crystal & space group & case & method & remark & result \\
\hline
ordered Cd0.2Hg0.8S & Cm & (010) face, 4.2 Å film & DFT-r2SCAN & - & computed min. direct gap 1.612 eV \\
Zr8NbMoGa6 & I-42m & - & DFT-PBEsol & - & compression modulus 132 GPa \\
Sc5CuZn4 & P4/mmm & - & r2SCAN+rVV10 & - & density of states within about 0.4 eV of the Fermi energy 0.732 states/eV per atom \\
ZrBi & P2_13 & neutral Zr self-interstitial, 32-atom cell & DFT-PBEsol & - & density of states within about 0.4 eV of the Fermi energy 0.586 states/eV per atom \\
TaV5C4 & - & slab cut parallel to the (100) plane, about 12 Å thick (on the ordered crystal's own axes), with Nb for the outermost V & MS0 & - & density of states within about 0.2 eV of the Fermi energy 0.529 states/eV per atom \\
Sc2RuNi & P4/mmm & (110) face, 11.2 Å film & DFT-HSE06 & - & workfunction 3.84 eV \\
BSe & Fmm2 & 2D sheet, 3 layers & HSE06+D3 & doubtful & CBM effective mass 0.30 m_0 \\
Nb3W5Mo8 & Cmmm & substitutional Zr on the Nb site (site 1 of 2), 11.1% Zr & DFT-PBEsol & - & density of states within about 0.4 eV of the Fermi energy 0.539 states/eV per atom \\